TiN(111)/orthorhombic Hf0.5Zr0.5O2/TiN(111) stack with 5.6 additional O atoms per nm², O atom (bonded to 2 Zr at 2.10 to 2.43 Å and 2 Hf at 2.13 to 2.33 Å; 4.0 Å into the orthorhombic Hf0.5Zr0.5O2 from the electrode's outer plane that the polarization points away from) in a stack
functional: r2SCAN ΔSCF
remark: atoms' shifts narrowly missed their lab check; one small model of the interface; the oxide has a head-to-head domain wall; the oxide's binding energies are probably too high
core-level O 1s binding energy (from the Fermi level, calibrated to one measured line): 531.59 eV

CoSi2 [Fm-3m], interstitial Sb
functional: r2SCAN + defect scattering theory
remark: not checked against measurements; may not be converged with the cell's size
residual resistivity in the dilute limit: 8.69 μΩ cm per at.%

α-cristobalite SiO2(101) surface with 4.9 single silanol groups per nm², C atom (in C7H15N2, which has no bond to the surface; bonded to 3 H and N; one of 2 alike) of reacted N,N'-dimethyl-2,4-pentanediimine (enamine) (turned into C7H15N2 (with H from the slab, with no bond to the surface)), adsorbed at a surface density of 0.61 × 10¹⁴ per cm²
functional: r2SCAN ΔSCF on r2SCAN+rVV10 geometries
remark: not checked against measurements; other products may be lower
core-level C 1s binding-energy shift (relative to C bonded to 3 H and N in gaseous Hnacnac, 1.45 Å from its heavy neighbour): 1.10 eV
initial-state part of the C 1s shift (relative to C bonded to 3 H and N in gaseous Hnacnac, 1.45 Å from its heavy neighbour): 1.63 eV
final-state (screening) part of the C 1s shift (relative to C bonded to 3 H and N in gaseous Hnacnac, 1.45 Å from its heavy neighbour): -0.53 eV

AlN(10-10), with one NH2 on each top Al and one H on each top N, C atom (in C2H6Al; bonded to 3 H and Al; one of 2 alike) of the adsorbed product of the step N-H* + AlMe3 → N-AlMe2* + CH4, coverage 1.08 per nm²
functional: HSE06 ΔSCF on r2SCAN+rVV10 geometries
remark: not checked against measurements; the product may have lower forms
core-level C 1s binding-energy shift (relative to C bonded to 3 H and Al in gaseous AlMe3): -1.70 eV